Fe4Ni2AlGa (P-4m2), 1 + 1 superlattice / LDA / DOS within ~0.4 eV of EF 0.778 states/eV per atom / spin polarization around the Fermi energy -32.50 % / largest atomic spin magnetic moment 2.572 μ_B
Zr2TaVN2 (P4mm) / PBEsol / DOS within ~0.4 eV of EF 0.468 states/eV per atom
rhombohedral Rh3Zn3Ti2 (R-3m, #166), 1/1 SL / r2SCAN+rVV10 / DOS within ~0.4 eV of EF 0.828 states/eV per atom
tetragonal VZn2S4 (I-4, #82) / SCAN / DOS within ~0.4 eV of EF 0.247 states/eV per atom / spin polarization around the Fermi energy 99.98 % / largest atomic spin magnetic moment 1.086 μ_B